First-principles data

compound	symmetry	system	theory	remark	formation energy [eV/atom]
BiInTe	Pnma	-	DFT-PBEsol	-	-0.19
Nb3Se2	I4/mmm	2D slab, thickness 1 layer	optB88-vdW	-	-0.54
Co9MoTa2	P-3m1	-	DFT (r2SCAN)	-	0.01
Be3CuSe2Te2	C2	-	PET-MAD-S 1.6 (machine-learned potential)	-	-0.51
CaC6	P63/mmc	-	PET-OMat-S (machine-learned potential)	-	-0.14
PtHfSi2	Pmn2_1	-	r2SCAN+rVV10	doubtful: it includes the strain energy of another functional's geometry	-0.65
Fe2YGeP	I4mm	-	DFT-PBEsol	-	-0.86
Cu3KRb2AsP	R3m	-	PET-OMAD-S (machine-learned potential)	-	-0.24
Pd2Au2AgCu2	C2/m	-	DFT (LDA)	doubtful: it includes the strain energy of another functional's geometry	-0.06
Y3Pd2Ga3Ge	P-62m	-	DFT (r2SCAN)	-	-0.83
AgPdSc	I4mm	-	hybrid DFT (HSE06)	doubtful: it includes the strain energy of another functional's geometry	-0.68
NiTiGeSi	Pmn2_1	-	MS1	doubtful: it includes the strain energy of another functional's geometry	-0.38
Ni2Pt3Co	C2/m	-	DFT-PBEsol	-	-0.07
MoVSi4	Cmme	-	BEEF-vdW	-	-0.44
CuRuBr6	C2/m	sheet, 1 layer	rVV10	-	-0.44
AuTlI6	C2/m	-	hybrid DFT (HSE06)	-	-0.32